1. Mg3Cd3S4Se2 (P4mm): BEEF-vdW mean electron mass 0.28 electron masses
2. orthorhombic Ag2GeTe2O (Cmc21, #36): HSE06 hybrid DFT mean electron mass 0.21 electron masses